Calculated properties

Within r2SCAN meta-GGA, MgNi5 (space group Cmmm) is found to have a V/N of 11.3 Å3/atom.